DFT results

Ag6MgS4 (No. 137) | r2SCAN shifted to the HSE06 gap | computed excess of the optical onset over the energy gap: 0.54 eV | direct-transition absorption onset at α = 10 × 10⁴ cm⁻¹: 3.06 eV | direct-transition absorption coefficient α(589 nm): 1.1 per μm | maximum theoretical PV efficiency for a 0.5-micrometer-thick absorber (direct absorption only): 14.0 %
SrBiO3 (C2/m) | r2SCAN shifted to the HSE06 gap | computed excess of the optical onset over the energy gap: 0.86 eV | direct-transition absorption onset at α = 10 × 10⁴ cm⁻¹: 1.98 eV | direct-transition absorption coefficient α(589 nm): 26 per μm | maximum theoretical PV efficiency for a 0.5-micrometer-thick absorber (direct absorption only): 11.3 %
delta-thulium(III) sulfide | r2SCAN shifted to the HSE06 gap (remark: 4f levels left out) | computed excess of the optical onset over the energy gap: 0.79 eV | direct-transition absorption onset at α = 10 × 10⁴ cm⁻¹: 3.66 eV | direct-transition absorption coefficient α(589 nm): 0.00 per μm | maximum theoretical PV efficiency for a 0.5-micrometer-thick absorber (direct absorption only): 4.1 %
CuGaSnS4 (No. 82) | r2SCAN shifted to the HSE06 gap | computed excess of the optical onset over the energy gap: 0.03 eV | direct-transition absorption onset at α = 10 × 10⁴ cm⁻¹: 2.69 eV | direct-transition absorption coefficient α(589 nm): 0.70 per μm | maximum theoretical PV efficiency for a 0.5-micrometer-thick absorber (direct absorption only): 19.7 %
Ca2AgRh3O8 (No. 160) | r2SCAN shifted to the HSE06 gap | computed excess of the optical onset over the energy gap: 0.00 eV | direct-transition absorption onset at α = 10 × 10⁴ cm⁻¹: 0.91 eV | direct-transition absorption coefficient α(589 nm): 5.1 per μm | maximum theoretical PV efficiency for a 0.5-micrometer-thick absorber (direct absorption only): 26.9 %
Tl2Au4S3 (No. 59) | r2SCAN shifted to the HSE06 gap | computed excess of the optical onset over the energy gap: 0.25 eV | direct-transition absorption onset at α = 10 × 10⁴ cm⁻¹: 2.43 eV | direct-transition absorption coefficient α(589 nm): 6.0 per μm | maximum theoretical PV efficiency for a 0.5-micrometer-thick absorber (direct absorption only): 21.5 %
NaSr2NpTe4 (No. 10) | r2SCAN+rVV10 shifted to the HSE06 gap | computed excess of the optical onset over the energy gap: 0.31 eV | direct-transition absorption onset at α = 10 × 10⁴ cm⁻¹: 2.85 eV | direct-transition absorption coefficient α(589 nm): 2.9 per μm | maximum theoretical PV efficiency for a 0.5-micrometer-thick absorber (direct absorption only): 20.7 %
Li8CuN3 (C2/m) | r2SCAN shifted to the HSE06 gap | computed excess of the optical onset over the energy gap: 0.70 eV | direct-transition absorption onset at α = 10 × 10⁴ cm⁻¹: 2.77 eV | direct-transition absorption coefficient α(589 nm): 1.0 per μm | maximum theoretical PV efficiency for a 0.5-micrometer-thick absorber (direct absorption only): 12.4 %